With MS2, we obtain for AlVO4 (space group I4_1/amd) (using the ScVO4 cell parameters) a calculated electronic band gap of 2.6 eV.

With PBEsol, we obtain for Sc4Te3Se (space group Fm-3m) a calculated electronic band gap of 0.0 eV.